{"formula": "MgGeP2", "sg": "I-42d", "xc": "DFT-PBEsol", "shear modulus (Hill average) [GPa]": 30.29, "Young's modulus (Hill average) [GPa]": 79.23, "elastic constant C11 [GPa]": 106.0, "elastic constant C12 [GPa]": 51.07, "elastic constant C13 [GPa]": 57.68, "elastic constant C33 [GPa]": 78.62}
{"formula": "TaRh2Al", "sg": "P4/mmm", "xc": "PET-OMAD-S (machine-learned potential)", "shear modulus (Hill average) [GPa]": 102.6, "Young's modulus (Hill average) [GPa]": 265.5, "elastic constant C11 [GPa]": 365.5, "elastic constant C12 [GPa]": 119.9, "elastic constant C13 [GPa]": 159.8, "elastic constant C33 [GPa]": 319.6}
{"formula": "Cs2SnH6", "sg": "P-3m1", "xc": "MACE-MPA-0 (machine-learned potential)", "shear modulus (Hill average) [GPa]": 5.63, "Young's modulus (Hill average) [GPa]": 14.95, "elastic constant C11 [GPa]": 28.76, "elastic constant C12 [GPa]": 12.17, "elastic constant C13 [GPa]": 8.88, "elastic constant C33 [GPa]": 17.95}
{"formula": "GeSn2S5Se", "sg": "P3m1", "xc": "rVV10", "shear modulus (Hill average) [GPa]": 19.44, "Young's modulus (Hill average) [GPa]": 49.66, "elastic constant C11 [GPa]": 112.9, "elastic constant C12 [GPa]": 36.50, "elastic constant C13 [GPa]": 17.20}
{"formula": "CsPOBrCl3", "sg": "P1", "xc": "PET-OMAD-S (machine-learned potential)", "shear modulus (Hill average) [GPa]": 3.93, "Young's modulus (Hill average) [GPa]": 9.96, "Poisson's ratio (Hill average)": 0.269, "longitudinal speed of sound in a polycrystal [km/s]": 2.034, "transverse speed of sound in a polycrystal [km/s]": 1.144, "elastic Debye temperature [K]": 123.4}
{"formula": "PbB2HfO6", "sg": "R-3", "xc": "MACE-MPA-0 (machine-learned potential)", "shear modulus (Hill average) [GPa]": 46.20, "Young's modulus (Hill average) [GPa]": 120.8, "elastic constant C11 [GPa]": 219.3, "elastic constant C12 [GPa]": 73.95, "elastic constant C13 [GPa]": 70.10, "elastic constant C33 [GPa]": 118.5}
{"formula": "RbK4CuO2Se", "sg": "P4/mmm", "xc": "DFT-PBEsol", "shear modulus (Hill average) [GPa]": 11.84, "Young's modulus (Hill average) [GPa]": 30.84, "elastic constant C11 [GPa]": 48.14, "elastic constant C12 [GPa]": 9.38, "elastic constant C13 [GPa]": 15.15}
{"formula": "RbK4AuBi2", "sg": "R-3m", "xc": "MACE-MPA-0+D3(BJ) (machine-learned potential)", "shear modulus (Hill average) [GPa]": 6.21, "Young's modulus (Hill average) [GPa]": 16.71, "elastic constant C11 [GPa]": 33.80, "elastic constant C12 [GPa]": 14.96, "elastic constant C13 [GPa]": 7.72, "elastic constant C33 [GPa]": 34.92}
{"formula": "Pb6CdSTe6", "sg": "R3m", "xc": "MACE-MPA-0 (machine-learned potential)", "shear modulus (Hill average) [GPa]": 16.99, "Young's modulus (Hill average) [GPa]": 44.70, "elastic constant C11 [GPa]": 60.11, "elastic constant C12 [GPa]": 30.15, "elastic constant C13 [GPa]": 30.57, "elastic constant C33 [GPa]": 59.83}
{"formula": "Pt4SeS3", "sg": "I-42m", "xc": "DFT-PBEsol", "shear modulus (Hill average) [GPa]": 30.26, "Young's modulus (Hill average) [GPa]": 84.70, "highest zone-centre vibration of the computed cell [cm⁻¹]": 445.0, "Poisson's ratio (Hill average)": 0.400}
{"formula": "BaCa3Zn2", "sg": "P4mm", "xc": "hybrid DFT (HSE06)", "shear modulus (Hill average) [GPa]": 14.44, "Young's modulus (Hill average) [GPa]": 35.01, "elastic constant C11 [GPa]": 44.99, "elastic constant C12 [GPa]": 5.31, "elastic constant C13 [GPa]": 12.21, "elastic constant C33 [GPa]": 33.15}
{"formula": "Ca2Mg4Pd3Pt", "sg": "Amm2", "xc": "PET-OMat-S (machine-learned potential)", "shear modulus (Hill average) [GPa]": 20.62, "Young's modulus (Hill average) [GPa]": 55.65, "highest zone-centre vibration of the computed cell [cm⁻¹]": 320.9, "energy of mixing from CaMg2Pt2 and CaMg2Pd2 in the I4/mmm structure [meV/atom]": 0.636, "Poisson's ratio (Hill average)": 0.350, "longitudinal speed of sound in a polycrystal [km/s]": 4.064}
{"formula": "ScW5", "sg": "Cmmm", "xc": "PET-OMAD-S (machine-learned potential)", "shear modulus (Hill average) [GPa]": 92.38, "Young's modulus (Hill average) [GPa]": 244.6, "Poisson's ratio (Hill average)": 0.324, "longitudinal speed of sound in a polycrystal [km/s]": 4.626, "transverse speed of sound in a polycrystal [km/s]": 2.362, "elastic Debye temperature [K]": 311.9}
{"formula": "Rb3K2AgSb2", "sg": "R-3m", "xc": "PET-OMAD-S+D3(BJ) (machine-learned potential)", "shear modulus (Hill average) [GPa]": 8.68, "Young's modulus (Hill average) [GPa]": 22.44, "elastic constant C11 [GPa]": 35.84, "elastic constant C12 [GPa]": 12.84, "elastic constant C13 [GPa]": 5.80, "elastic constant C33 [GPa]": 41.65}
{"formula": "SrPb2O2Cl2", "sg": "C2/m", "xc": "vdW-DF-cx", "shear modulus (Hill average) [GPa]": 12.93, "Young's modulus (Hill average) [GPa]": 33.38, "Poisson's ratio (Hill average)": 0.291}
{"formula": "BaPdSn2", "sg": "R-3m", "xc": "MACE-MPA-0 (machine-learned potential)", "shear modulus (Hill average) [GPa]": 19.16, "Young's modulus (Hill average) [GPa]": 49.66, "elastic constant C11 [GPa]": 86.44, "elastic constant C12 [GPa]": 28.18, "elastic constant C13 [GPa]": 24.62, "elastic constant C33 [GPa]": 50.82}